First-principles data

r²SCAN+rVV10 predicts that regular network Ga-O bond near the interface of a-InGa3Zn2O8 with an a-HfO2 overlayer (2.2 Å into the amorphous InGa3Zn2O8 from interface 1, total charge 0, reaction: Ga-O + NH3 → Ga-NH2 + H-O) (remark: one path at one site in one model; more than one step, with one saddle converged; not checked against measurements) has an E_TS − E_IS of 1.02 eV.
HISS gives a regular O atom near the interface of amorphous Al2O3 on amorphous InGaZnO4 (2.0 Å into the amorphous Al2O3 from interface 2, total charge +1, reaction: O-H → H on another O, sought towards the channel's middle) (remark: one path at one site in one model; not checked against measurements) an E_TS − E_IS of 0.47 eV, a barrier height for the reverse reaction of 0.27 eV and a ΔE_rxn of 0.20 eV.
DFT-r2SCAN gives a Si dangling bond (backed by three Si, a centre of the Pb family) near the interface of Si(110) surface covered with SiO2 (0.7 Å into the Si from interface 2, total charge 0, reaction: Si• + HF → Si-F + H) (remark: one path at one site in one model; the released atom ends up bonded, not free; an end point may not be fully relaxed; more than one step, with one saddle converged; the path dips below its start; not checked against measurements) an E_TS − E_IS of 0.68 eV.
HISS predicts that oxygen vacancy (V_O) close to the interface between amorphous Al2O3 and amorphous In3GaZn2O8 (1.7 Å into the amorphous In3GaZn2O8 from interface 2, total charge +1, reaction: H in the O vacancy → the vacancy + H on a nearby anion) (remark: one path at one site in one model; not checked against measurements) has an E_TS − E_IS of 1.94 eV, a barrier height for the reverse reaction of 1.91 eV and a ΔE_rxn of 0.03 eV.
DFT-r2SCAN gives a Ge dangling bond (backed by two Si and one Ge) near the interface of SiO2 on relaxed Si0.5Ge0.5(001) (1.4 Å into the Si0.5Ge0.5 from interface 1, total charge 0, reaction: Ge-H → bare Ge + H in a nearby bond) (remark: one path at one site in one model; the same calculation in HSE06 missed its lab check) an E_TS − E_IS of 2.14 eV, a barrier height for the reverse reaction of 0.55 eV and a ΔE_rxn of 1.59 eV.
DFT-r2SCAN predicts that a Ge dangling bond (backed by three O) near the interface of GeO2 on Ge(001) (3.7 Å into the amorphous GeO2 from interface 2, total charge 0, reaction: Ge• + HCl → Ge-Cl + H) (remark: one path at one site in one model; the released atom ends up bonded, not free; an end point may not be fully relaxed; more than one step, with one saddle converged; the path dips below its start; not checked against measurements) has an E_TS − E_IS of 1.32 eV.
r²SCAN+rVV10 predicts that an O vacancy near the o-Hf0.5Zr0.5O2(100)/a-SiO2 interface (5.0 Å into the amorphous SiO2 from interface 1, total charge 0, reaction: Si-Si + a free H atom → Si• + H-Si, or a bridge of H) (remark: one path at one site in one model; may include a change elsewhere in the stack; the start is hardly a minimum; not checked against measurements) has an E_TS − E_IS of 0.00 eV and a ΔE_rxn of -1.53 eV.
HISS predicts that an S vacancy near the interface of amorphous HfO2 on one-layer WS2 (1.5 Å into the monolayer WS2 from interface 1, total charge +1, reaction: H in the S vacancy → the vacancy + H on a nearby anion) (remark: one path at one site in one model; not checked against measurements) has an E_TS − E_IS of 1.79 eV, a barrier height for the reverse reaction of 3.18 eV and a ΔE_rxn of -1.39 eV.
DFT-r2SCAN gives oxygen vacancy (V_O) close to the interface between amorphous HfO2 and amorphous In3GaZn2O8 (5.1 Å into the amorphous HfO2 from interface 1, total charge +1, reaction: H in the O vacancy → the vacancy + H on a nearby anion) (remark: one path at one site in one model; may include a change elsewhere in the stack; a lower spin state wasn't relaxed; not checked against measurements) an E_TS − E_IS of 2.63 eV.
DFT-HSE06 gives an O vacancy near the interface of Al2O3 on cation-terminated In0.5Ga0.5As(001) (2.0 Å into the amorphous Al2O3 from interface 1, the upper cation-terminated (001) face of In0.5Ga0.5As against Al2O3, total charge +1, reaction: H in the O vacancy → the vacancy + H on a nearby anion) (remark: one path at one site in one model; the reactants have a lower arrangement; not checked against measurements) an E_TS − E_IS of 0.65 eV.
r²SCAN+rVV10 gives a Si dangling bond back-bonded to three Si atoms near the Si2N2O/Si(001) interface (1.0 Å into the Si from interface 2, total charge 0, reaction: Si-H + H′2 → Si-H′ + HH′) (remark: one path at one site in one model; the same calculation in HSE06 missed its lab check) an E_TS − E_IS of 1.85 eV, a barrier height for the reverse reaction of 1.85 eV and a ΔE_rxn of 0.00 eV.
r²SCAN+rVV10 gives an Si2N• center near the Si3N4/Si(001) interface (0.1 Å into the Si from interface 2, total charge 0, reaction: N• + H2 → N-H + H) (remark: one path at one site in one model; the released atom ends up bonded, not free; not checked against measurements) an E_TS − E_IS of 0.03 eV.